Co2(AsO4)Cl (P21/m, #11) | GGA-PBEsol | bulk modulus: 87 GPa